DFT results

## CHCH$_{2}$CH$_{2}$C/Ir(111)
rev-vdW-DF2 results
shortest C-Ir distance (adsorbate C, surface Ir): 1.98 Å
longest C–C bond in the adsorbed species: 1.54 Å
longest carbon-hydrogen bond length in the adsorbate: 1.11 Å